DFT results

InGa3NAs3 (Pm), +1% biaxial strain in the (010) plane
functional: r2SCAN
calculated Eg: 0.00 eV

orthorhombic TaMoAu₂ (Pmmm, orthorhombic)
functional: MS1
calculated Eg: 0.00 eV